First-principles data

We ran Boltzmann equation in r2SCAN, with In's mass set to 69.7 on indium oxide (In2O3) [No. 60] (temperature: 300, grain: 20, mass of: In, mass: 69.7) and found that its directionally averaged κ_L at room temperature from the r2SCAN phonon BTE with one element's mass altered is 12.85 W/(m·K), its maximum directional κ_L at room temperature from the r2SCAN phonon Boltzmann transport equation with one element's mass modified is 13.18 W/(m·K), its lattice thermal conductivity along the least conductive direction at room temperature (BTE, r2SCAN, one element's atomic mass modified) is 12.58 W/(m·K), its ratio of maximum to minimum directional lattice thermal conductivity at room temperature from the Boltzmann transport equation with r2SCAN and an altered atomic mass for one element is 1.05, its orientationally averaged lattice thermal conductivity κ_l at room temperature with monoisotopic elements and mass substitution on one species (Peierls–Boltzmann equation, r2SCAN) is 12.87 W/(m·K) and its average frequency-normalised phonon broadening at room temperature from Boltzmann transport in r2SCAN with a modified mass for one element is 1.60 %.

When the (101) facet of Ag2CdSiTe2Se2 [No. 5] is calculated with r2SCAN+rVV10, the γ_surf is 0.4 J/m2.

We ran Boltzmann equation in PBEsol on gadolinium zirconate (Gd2Zr2O7) [No. 227] (temperature: 300) and found that its mean relative phonon linewidth at room temperature (BTE, PBEsol) is 14.00 %.

When the (010) facet of MnIrBr6 [No. 12] is calculated with r2SCAN, the vacuum work function is 6.3 eV.

When TiV2O4 [No. 227] (temperature: 300) is calculated with HSE06 (remark: without scattering by spins), the highest principal lattice thermal conductivity at room temperature from the Peierls–Boltzmann equation with the HSE06 hybrid functional is 29.17 W/(m·K), the isotopically pure mean κ_L at room temperature (HSE06, BTE) is 29.41 W/(m·K), the phonon thermal conductivity along a at room temperature from the BTE with HSE06 force constants is 29.17 W/(m·K), the κ_lat along the b axis at room temperature from the phonon Boltzmann equation in HSE06 is 29.17 W/(m·K) and the κ_L along c at room temperature (HSE06, phonon BTE) is 29.17 W/(m·K).

We ran r2SCAN+U on ZnNiMnO4 [No. 74] and found that its E_f is -1.7 eV per atom.

When AgCd2AlTe4 [No. 121] is calculated with perturbation theory (r2SCAN), the electronic contribution to the dielectric constant as entered in AMSET is 7.5.

We ran PBEsol on Ti4C3N [No. 166] and found that its ρ_el-ph (T = 300 K, lowest-resistivity direction) is 11.95 μΩ cm, its resistivity anisotropy ρ_max/ρ_min is 1.50, its ρ_ph(77 K) from Ziman's resistivity formula is 0.53 μΩ cm, its phonon-limited (1/ρ)(dρ/dT) at room temperature is 0.529 % per K, its Drude scattering time τ at room temperature is 18.4 fs and its plasma frequency (PBEsol) is 4.45 eV.